Simulation summary

compound	case	theory	remark	reactant adsorption energy (negative if bound) [eV]	product energy relative to the separated reactants [eV]	net energy change from non-interacting reactants to product at the preferred site among those tested [eV]
amorphous SiO<sub>2</sub> with a surface F coverage of 4.1 nm⁻²	etch step (*O)3SiF + CHF3(g) → (*O)2SiF2 + *OCHF2 (CHF3 breaking the Si-O back bond), site: Si, initial bonds: F 1.56 Å, O 1.61 Å, O 1.62 Å, O 1.64 Å, bond broken: 1.64 Å, cell area: 1.45 nm²	RPBE//r²SCAN+rVV10	not checked against measurements; one patch of a glass that a learned potential made; one site of one small amorphous model; the surface is metastable, as it has a lower form	0.15	-0.90	-0.91